| Crystal | Symmetry | System | Theory | Remark | Result |
|---|---|---|---|---|---|
| monoclinic rubidium calcium zinc sulfide (Rb2CaZn2S4) | C2/m | - | PBEsol | doubtful | hole eff. mass (directional harmonic avg.) 0.941 m₀ |
| monoclinic Ni5InCu4Bi2 intermetallic | Cm | in the Ni5AgCu4Bi2 lattice | r2SCAN | - | density of electronic states g(E) within roughly 0.4 eV on either side of the Fermi level 0.519 states/eV per atom |
| trigonal RuPd3Co2 intermetallic | P3m1 | - | r2SCAN | - | density ρ 10.98 g/cm^3; average nearest-neighbor distance 2.586 Å; unit-cell parameter a 2.686 Å; c lattice constant 13.03 Å; average distance from the Pd site to its 12 nearest neighbors 2.726 Å |
| rhombohedral Cs3Rb2CuBiSb | R3m | at 4 GPa | r2SCAN | - | electron effective mass m* 0.45 m₀ |
| orthorhombic titanium tantalum carbide (TiTa2C) | Cmmm | in the ZrTa2C lattice | SG4 | - | density of electronic states g(E) within roughly 0.2 eV on either side of the Fermi level 0.658 states/eV per atom; average Fermi velocity 2.994 10⁵ m/s |
| monoclinic Pb2Zn2STe3 | C2/m | - | PBEsol | - | atomic volume 29.0 Å³ per atom |
| orthorhombic Na3ClI2 | Imm2 | - | MACE-MPA-0 (machine-learned potential) | doubtful: it relaxed to a cell whose proportions differ from the given one's by over 8% | frequency of the lowest Γ-point optical mode (negative values denote imaginary frequencies) 34.32 cm⁻¹ |
| Ti2HfMoSe8 | Cm | - | rVV10 | - | formation energy -0.85 eV/atom |
| monoclinic RbSbF4 | C2 | - | SevenNet-0 (machine-learned potential) | - | formation energy -2.54 eV/atom |
| tetragonal rubidium nickel hydride (Rb2NiH4) | I4/mmm | - | HSE06 | - | calculated VBM–CBM gap 2.96 eV |
| rhombohedral RuCo2Ni2Al5 intermetallic | R3m | - | PBEsol | - | unit-cell parameter a 4.064 Å; c lattice constant 24.93 Å; density ρ 6.582 g/cm^3; average nearest-neighbor distance 2.461 Å |
| trigonal lithium ytterbium copper phosphide (LiYbCu2P2) | P-3m1 | - | LDA | - | atomic volume 13.8 Å³ per atom |
| orthorhombic Cs4Ag2PBi | Amm2 | - | LDA | - | electron effective mass m* 0.37 m₀ |
| cubic tungsten sulfide (WS3) | Pm-3m | -0.5% [111] uniaxial strain | LDA | doubtful: the k-mesh, or the interpolation on it, may be too coarse | strain-induced change in total energy 0.130 meV atom⁻¹; σ (uniaxial, tension positive) -0.337 GPa |
| SrPbTe2 | P4/mmm | on the lattice of CaPbTe2 | HSE06 | - | calculated VBM–CBM gap 1.40 eV |
| Au5In4Bi | P3m1 | - | BEEF-vdW | - | atomic volume 25.4 Å³ per atom |
| tetragonal Mg4SSe2Te | I-42m | - | PET-MAD-S 1.6 (machine-learned potential) | - | atomic volume 27.0 Å³ per atom |
| trigonal CsCaSbCl6 | P312 | - | revTPSS | - | atomic volume 37.8 Å³ per atom |
| cubic cesium thallium aluminum chloride (Cs2TlAlCl6) | Fm-3m | -1.5% (111) biaxial strain | HSE06 | - | calculated VBM–CBM gap 4.80 eV |
| tetragonal ScRhIn5 intermetallic | P4/mmm | - | PBEsol | - | atomic volume 21.3 Å³ per atom |
| monoclinic ZrNbSe3Te | Pm | +3% (001) biaxial strain | HSE12s | - | calculated VBM–CBM gap 0.00 eV |
| Sr2SnSb2 | Immm | - | PET-OMAD-S (machine-learned potential) | without LO-TO splitting | top zone-centre optical mode 151 cm⁻¹ |
| Ta2WSnS8 | Cm | - | rev-vdW-DF2 | - | atomic volume 20.0 Å³ per atom |
| LuAsO3 | R3m | - | optB88-vdW | - | electron effective mass m* 0.91 m₀ |
| tetragonal IrPtCu3Al5 intermetallic | P4mm | - | HSE06 | - | calculated VBM–CBM gap 0.00 eV |
| La2Al2Ge | Cmcm | - | BLYP | doubtful: it includes the strain energy of another functional's geometry | formation energy -0.66 eV/atom |
| trigonal TaMoFe4 intermetallic | P-3m1 | +1.2% (0001) biaxial strain | r2SCAN | - | magnetization M 1.40 μB/atom |
| cubic vanadium cobalt germanide (VCo2Ge) | Fm-3m | - | r2SCAN | - | bulk modulus K 221 GPa |
| monoclinic Sc2In2P3F3 | C2 | -3% [010] uniaxial strain | HSE06 | - | calculated VBM–CBM gap 1.18 eV |
| monoclinic AlB2N3 | C2/m | at 1 GPa | vdW-DF | - | calculated min. direct gap 3.342 eV |
| BaZnPb2 | I4/mmm | - | LDA | doubtful: it includes the strain energy of another functional's geometry | formation energy -0.27 eV/atom |
| CdMg7S6Se2 | P3m1 | - | PBEsol | - | electron effective mass m* 0.24 m₀ |